When crystalline yttrium/a-ZrO2, interfacial oxygen 4.5 nm⁻² is calculated with r2SCAN (remark: a learned potential made the glass; this method failed its lab check), the eWF is 3.314 eV.
When largely disordered LaNb on amorphous ZrO2 with 7 O/nm² between them is calculated with r2SCAN (remark: a learned potential made the glass; this method failed its lab check), the eWF is 3.437 eV.
When crystalline Ta3Zr on amorphous ZrO2 with 2 O/nm² between them is calculated with r2SCAN (remark: a learned potential made the glass; this method failed its lab check), the eWF is 3.807 eV.
We ran r2SCAN on crystalline beryllium/a-Al2O3 (remark: a learned potential made the glass; this method failed its lab check) and found that its eWF is 4.438 eV.
We ran r2SCAN on largely disordered AlMg on amorphous HfO2 with 2 O/nm² between them (remark: a learned potential made the glass; this method failed its lab check) and found that its eWF is 3.556 eV.
We ran r2SCAN on largely disordered Zr3Tl on amorphous HfO2 with 7 O/nm² between them (remark: a learned potential made the glass; this method failed its lab check) and found that its eWF is 3.481 eV.
We ran r2SCAN on NiTi/a-ZrO2 (remark: a learned potential made the glass; this method failed a lab check: effective work function on HfO₂) and found that its eWF is 3.860 eV.
We ran r2SCAN on In3Tc/a-HfO2 (remark: a learned potential made the glass; this method failed a lab check: effective work function on HfO₂) and found that its eWF is 3.874 eV.
We ran r2SCAN on crystalline TaWN2/a-ZrO2, interfacial oxygen 4.5 nm⁻² (remark: a learned potential made the glass; this method failed its lab check) and found that its eWF is 4.407 eV.
When IrPb/a-Al2O3 is calculated with r2SCAN (remark: a learned potential made the glass; this method failed a lab check: effective work function on HfO₂), the eWF is 4.094 eV.
When Ni3Ru/a-HfO2 is calculated with r2SCAN (remark: a learned potential made the glass; this method failed a lab check: effective work function on HfO₂), the eWF is 4.300 eV.
When Ru3Ga/a-ZrO2 is calculated with r2SCAN (remark: a learned potential made the glass; this method failed a lab check: effective work function on HfO₂), the eWF is 4.346 eV.
We ran r2SCAN on crystalline Ta3NbC4/a-Al2O3, interfacial oxygen 7 nm⁻² (remark: a learned potential made the glass; this method failed its lab check) and found that its eWF is 4.447 eV.
We ran r2SCAN on crystalline NbPd on amorphous ZrO2 with 2 O/nm² between them (remark: a learned potential made the glass; this method failed its lab check) and found that its eWF is 3.994 eV.
We ran r2SCAN on crystalline Nb3HfC4/a-HfO2, interfacial oxygen 4.5 nm⁻² (remark: a learned potential made the glass; this method failed its lab check) and found that its eWF is 3.874 eV.
When crystalline Mo3Ta/a-HfO2 is calculated with r2SCAN (remark: a learned potential made the glass; this method failed its lab check), the eWF is 4.025 eV.
When crystalline TiAlN2/a-HfSiO4, interfacial oxygen 2 nm⁻² is calculated with r2SCAN (remark: a learned potential made the glass; this method failed its lab check), the eWF is 4.392 eV.
We ran r2SCAN on crystalline Ru on amorphous Al2O3 with 2 O/nm² between them (remark: a learned potential made the glass; this method failed its lab check) and found that its eWF is 5.049 eV.
When largely disordered NiZr/a-ZrO2 is calculated with r2SCAN (remark: a learned potential made the glass; this method failed its lab check), the eWF is 3.625 eV.
We ran r2SCAN on crystalline W3Hf/a-HfO2, interfacial oxygen 7 nm⁻² (remark: a learned potential made the glass; this method failed its lab check) and found that its eWF is 3.939 eV.
We ran r2SCAN on Mo3Mn on amorphous Al2O3 (remark: a learned potential made the glass; this method failed a lab check: effective work function on HfO₂) and found that its eWF is 3.867 eV.
We ran r2SCAN on crystalline NbTaN2/a-Al2O3, interfacial oxygen 2 nm⁻² (remark: a learned potential made the glass; this method failed its lab check) and found that its eWF is 4.397 eV.
When AgTl on amorphous SiO2 is calculated with r2SCAN (remark: a learned potential made the glass), the eWF is 3.751 eV, the work function Φ of the detached electrode is 3.640 eV and the unrelaxed W_sep is 0.150 J m-2.
When crystalline NbRu/a-Al2O3, interfacial oxygen 2 nm⁻² is calculated with r2SCAN (remark: a learned potential made the glass; this method failed its lab check), the eWF is 4.462 eV.
When crystalline Ti3ZrN4/a-ZrO2, interfacial oxygen 7 nm⁻² is calculated with r2SCAN (remark: a learned potential made the glass; this method failed its lab check), the eWF is 4.977 eV.
When crystalline Zr3Pb on amorphous Al2O3 with 2 O/nm² between them is calculated with r2SCAN (remark: a learned potential made the glass; this method failed its lab check), the eWF is 3.426 eV.
We ran r2SCAN on largely disordered Sr3Ta/a-HfO2 (remark: a learned potential made the glass; this method failed its lab check) and found that its eWF is 3.364 eV.
We ran r2SCAN on Ag3W/a-HfO2 (remark: a learned potential made the glass; this method failed a lab check: effective work function on HfO₂) and found that its eWF is 4.035 eV.
We ran r2SCAN on largely disordered Sc3Cd on amorphous ZrO2 with 2 O/nm² between them (remark: a learned potential made the glass; this method failed its lab check) and found that its eWF is 3.418 eV.
We ran r2SCAN on Be3Mo on amorphous ZrO2 (remark: a learned potential made the glass; this method failed a lab check: effective work function on HfO₂) and found that its eWF is 3.828 eV.
We ran r2SCAN on crystalline V on amorphous ZrO2 with 7 O/nm² between them (remark: a learned potential made the glass; this method failed its lab check) and found that its eWF is 3.606 eV.
When crystalline AuIr on amorphous HfO2 is calculated with r2SCAN (remark: a learned potential made the glass; this method failed its lab check), the eWF is 5.006 eV.